According to r2SCAN on r2SCAN+rVV10 geometries, the reaction Ge-Ge + H2O → Ge-OH + H-Ge of one molecule with one Ge-Ge bond in amorphous GeSe (at one 2.56 Å bond picked as typical, with the attacked Ge bonded to 1 Se and 2 Ge, and the leaving Ge to 1 Se and 3 Ge at angles of 98°, 128° and 132° to the bond) (remark: the same calculation in r2SCAN+rVV10 missed its lab check on reaction energies; a learned potential made the glass; the attacked bond doesn't fully break; includes a lasting rearrangement of the glass) has an energy of the product minus that of the free molecule plus the empty glass of 0.72 eV. According to r²SCAN, an O atom (bonded to 1 Ga and 3 Zn; 3.23 Å from the defect) at an O vacancy holding two H (charge +2; as one H on metal and a hydroxyl; the missing O was bonded to 4 Zn; nearest metals Zn at 1.9 Å, Zn at 2.0 Å, Zn at 2.4 Å, Zn at 2.7 Å and Zn at 3.5 Å) in amorphous Ga-Zn mixed oxide with a molar Ga-to-Zn ratio of 1:5 (remark: not checked against measurements; a learned potential made the glass; without the cell's charged background, about 0.2 eV higher per unit of positive charge; with the core hole its sign may differ) has an O 1s XPS binding energy shift (initial-state approximation) referenced to the mean of all O sites in the defect-free film of 0.68 eV and a defect-induced initial-state shift in the O 1s binding energy of the same atom of 0.17 eV. At the r2SCAN on r2SCAN+rVV10 geometries level, reacted aniline (bonded to the surface, from which H2S came loose) on zinc-blende ZnS(110) with 1 H₂S per top Zn (⅓ dissociated into SH and H) (surface coverage 0.82 nm⁻²) (remark: the surface is metastable, as it has a lower form; other products may be lower) shows a change in vacuum level on adsorption (after minus before) of -0.26 eV. At the rev-vdW-DF2 level, atomic S on the Si-terminated ZrSi2(021) surface (axes c < a < b, 1.6 S atoms/nm², most stable site) shows a smallest of the three sulfur vibration frequencies in the rigid-lattice approximation of 195 cm^-1, a median of the three sulfur vibration frequencies in the rigid-lattice approximation of 207 cm^-1 and a highest of the three S normal-mode frequencies in a rigid host of 349 cm^-1. At the r²SCAN level, interstitially incorporated Co in amorphous AlN (electron chemical potential at midgap) (remark: not checked against measurements; a learned potential made the glass) shows a charge state with the lowest formation energy of 1 e. According to r²SCAN, interstitial H near the interface of amorphous Al2O3 on amorphous Si3N4 (2.3 Å into the amorphous Si3N4 from interface 2, bonded to 1 N at charge +1, bonded to 1 Al + 1 Si at charge -1, Fermi level at the VBM of amorphous Si3N4, against H2 molecules) (remark: one site in one model; not checked against measurements) has a defect formation energy in charge state +1 of -1.24 eV. At the r2SCAN+rVV10 level, a surface O atom (bonded to H and Si, and to Ta of the adsorbate; 3.4 Å below the adsorbate-free surface's top heavy atom) beside intact adsorbed TaF5 on silylated SiO₂ (α-cristobalite, (101) face) with 2.4 –OSi(CH₃)₃ and 2.4 residual OH per nm² (surface coverage 0.61 nm⁻²) (remark: one of several forms of this termination) shows an oxygen–hydrogen bond length of 0.97 Å, an oxygen–silicon bond length of 1.69 Å and a substrate–adsorbate bond distance d(O–Ta) of 2.22 Å. At the r²SCAN level, a defect pair of vanadium on the Si site and a Si monovacancy in 4H-CSi (at the h site of Si and the k site of Si, spin moment 2 μB in charge state -1 and 1 μB in charge state -2) (remark: the spin is unsure; from an extrapolated curve; such barriers missed their lab check, and real ones can be far lower) shows a classical electron-capture energy barrier from the crossing of the configuration-coordinate curves, initial charge -1 of 0.10 eV. According to transition-state theory on r2SCAN+rVV10, an individual In adatom at the Au(111) B-step with triangular microfacets (remark: this method missed its lab check on barriers) has a per-path rate constant for hopping along the foot of the step at 25 °C of 1.2e+09 s⁻¹, a per-path rate constant for hopping along the foot of the step at 100 °C of 5e+09 s⁻¹, a per-path rate constant for hopping along the foot of the step at 250 °C of 2.5e+10 s⁻¹ and a per-path rate constant for hopping along the foot of the step at 400 °C of 6.3e+10 s⁻¹. At the HISS level, oxygen vacancy near the a-HfO₂/a-InGaZn₄O₇ interface (2.7 angstroms inside the InGaZn₄O₇ (amorphous) from interface 1) (remark: one site in one model; one charge is only metastable; includes a wider rearrangement of the stack; an unsure charge correction; a lower structure may be missing; the same calculation in HSE06 missed its lab check) shows a trap energy ET − EV for the +2/+1 transition, with respect to the a-InGaZn₄O₇ valence band of 4.97 eV. According to LDA on PBEsol geometries, randomly placed Ta atoms on Ru sites in Ru (space group P63/mmc) (3.1 per 100 lattice sites) has a g(EF), electronic density of states per atom at the Fermi level of 0.81 states/(eV atom). According to r²SCAN, a Zn atom (bonded to 4 O; 3.62 Å from the defect) at an O vacancy holding two H (charge +2; as one H on metal and a hydroxyl; the missing O was bonded to 1 In and 3 Zn; nearest metals Zn at 1.9 Å, Zn at 2.0 Å, In at 2.2 Å, Zn at 2.2 Å and Zn at 2.8 Å) in amorphous In-Zn mixed oxide with a molar In-to-Zn ratio of 1:2 (remark: not checked against measurements; a learned potential made the glass; without the cell's charged background, about 0.2 eV higher per unit of positive charge; with the core hole its sign may differ) has a Zn 1s XPS binding energy shift (initial-state approximation) referenced to the mean of all Zn sites in the defect-free film of -0.04 eV and a defect-induced initial-state shift in the Zn 1s binding energy of the same atom of -0.07 eV. According to r²SCAN, the F-O pair (F off-centre on a vacant Ru site and interstitial O) in RuAl (space group Pm-3m) (CsCl type structure, 108-site supercell) (remark: not checked against measurements; may include binding to the vacancy beside F) has a binding energy of the lowest-energy configuration found (positive = attractive) of 1.216 eV. According to BEEF-vdW on rescaled rev-vdW-DF2 geometries, outward diffusion of B at the Si-terminated NiSi2(111) surface (2.0 B atoms/nm², from its most stable site up to 2.58 Å deep to that on the surface) (remark: not checked against measurements; a host atom moved far off its site; metastable, as a structure with a displaced host atom lies lower; a lower route may have been missed; a lower minimum on the inner side makes the barrier from there higher; the saddle leads to a state with a displaced host atom) has an overall ΔE‡ (no ZPE correction) of 0.32 eV. According to TASK, an O interstitial near where Al₂SiO₅ meets the (0001) face of GaN (1.3 Å into a-Al₂SiO₅ from interface 2, N-face GaN(0001̄)/a-Al₂SiO₅, bonded to 2 Al + 1 Si for q = +2, to 3 Al for q = -2) (remark: one site in one model; one charge is only metastable; the glass itself may hold the carrier; the defect moves or rebonds away from this site; the same calculation in HSE06 missed its lab check) has an Et − Ev (+2/+1), GaN of -0.91 eV and an Et − Ev (+1/0), GaN of -0.35 eV. At the r²SCAN level, Mo₃Si (space group Pm3̄n) (structure type Cr₃Si, tensile axis ∥ [100], other σij = 0) (remark: past the first instability in r2SCAN) shows a true tensile stress σ at ε = 35% of 39.7 GPa and a true tensile stress σ at ε = 37.5% of 39.1 GPa.